First-principles data

[HSE06 on r2SCAN+rVV10 geometries] polar orthorhombic ZrO₂ (space group 29) with cation-site Ba at 3.12% and compensating O vacancies on 1.56% of the O sublattice, biaxially strained (0%) (111) film, single Zr₃₁BaO₆₃ SQS, coherent polarization reversal by exchange of the polar and nonpolar spacer layers: calculated bandgap energy (at the transition state) = 5.4 eV
[optB88-vdW//rev-vdW-DF2] CH adlayer on the Mo(110) surface, surface cell area 1.12 nm² (remark: at best metastable in rev-vdW-DF2; lies above a mixture of thinner and denser layers in rev-vdW-DF2): adlayer formation energy per adsorbate at 12.5/nm², with gaseous CH₄ and H₂ as reference states = 1.00 eV
[ωB97M-V//r2SCAN+rVV10] otherwise Cl-passivated Si(001)-2×1 surface, reaction Cl* + H* → HCl(g) (recombinative desorption) at the two atoms of one dimer (Si-Cl and Ge-H), 2.36 nm² surface cell (remark: r2SCAN+rVV10 missed its lab check on barriers): activation energy barrier (E_a) = 2.24 eV, ΔE‡_rev (adsorbed products) = 0.15 eV, max(E_j − E_i) over all states i and later states j of the reaction path, including the desorbed state = 2.74 eV
[r²SCAN] rock salt GaN with Li on 12.5% of the cation sites and Nb on 12.5% of the cation sites, stress-free, one quasi-random Ga36Li6Nb6N48 cell (remark: the same calculation in r2SCAN+rVV10 missed its lab check): relative energy with respect to the wurtzite phase = 440.3 meV per formula unit
[PBEsol on rescaled r2SCAN geometries] Al₃Sc [Pm3̄m, No. 221], free-standing 0.72 nm thick (110) film, 5 atomic planes, Al termination on each side, ordered N adsorption on the top surface at 4.2 atoms nm⁻² (remark: not checked against measurements): adsorption energy per N atom relative to ½ N₂ (negative = bound, no ZPE) = -1.32 eV
[r2SCAN+rVV10] La-substituted wurtzite Al₀.₆₇Sc₀.₃₃N (2.08% cation-site substitution), unstressed, one Al₃₁Sc₁₆LaN₄₈ SQS, uniform polarity inversion across the flat-layer hexagonal state: mean anion–cation relative displacement = 1.060 Å, Z* of an anion averaged over its travel = -3.01 e
[transition-state theory on r2SCAN+rVV10] bare Ru(0001), (cyclopentadienyl)trimethoxohafnium adsorbed on a full inhibitor layer of aniline (bound by aniline → C6H6N* + ½ H2; 1.9 per nm²), 1.57 nm² cell (remark: not checked against measurements; with estimated vibrations): activation energy for molecular desorption from the Arrhenius equation at 250 °C = 1.27 eV, log10 of the pre-exponential factor for molecular desorption in s⁻¹ at 250 °C = 23.1, log10(k_des/s⁻¹) for molecular desorption at 150 °C = 7.9, log10(k_des/s⁻¹) for molecular desorption at 250 °C = 10.9, log10(k_des/s⁻¹) for molecular desorption at 350 °C = 12.8
[HSE06 on r2SCAN+rVV10 geometries] planar-constrained hexagonal h-Al₀.₇₅Sc₀.₂₅N with 8.33% of the cations replaced by Y, film constrained in plane to the (0001) net of the wurtzite phase, equibiaxial strain +3%, alloy modeled by one Al₃₂Sc₁₂Y₄N₄₈ SQS (remark: not checked against measurements): energy relative to the wurtzite film = 109.3 meV per formula unit
[HISS] O vacancy with added N near the amorphous HfO₂/amorphous In₃GaZn₂O₈ interface, within non-crystalline In₃GaZn₂O₈, 0.5 Å from interface no. 1 (remark: one site in one model; not checked against measurements): binding energy E_b referenced to an isolated N atom, positive for a bound state, with the defect charge unchanged at +1 = 3.77 eV, binding energy E_b referenced to an isolated N atom, positive for a bound state, with the defect charge unchanged at 0 = 3.74 eV
[CCSD(T)//ωB97X-D3(BJ)] gas-phase SiH₃⁺ formation via e⁻ + P(SiH₃)₃ → P(SiH₃)₂ + SiH₃⁺ + 2e⁻ (remark: not checked against measurements): thermodynamic energy threshold E_thr at 0 K = 11.23 eV
[CCSD(T)//ωB97X-D3(BJ)] electron-induced heterolytic dissociation FeF(CO)₂ → FeF(CO)⁻ + CO⁺ in the gas phase (remark: not checked against measurements; a ground state's spin is unsure; spin-contaminated): thermodynamic energy threshold E_thr at 0 K = 13.19 eV
[rev-vdW-DF2] the reaction Cu(dmap)2* + H* → Cu(dmap)* + Hdmap* on Al-terminated θ-CuAl2(001), Hdmap: 1-dimethylamino-2-propanol, dmap: 1-dimethylamino-2-propoxide (remark: an earlier saddle may be higher): transition-state Cu–O bond length for the bond being broken = 3.76 Å, r(O···H) of the newly forming bond in the transition structure = 1.34 Å, rigid-slab imaginary frequency at the first-order saddle point, given as a positive number = 1074 cm⁻¹, net Bader charge of the adsorbate at the transition state = -2.29 e, ΔZPE‡ (forward) = -0.07 eV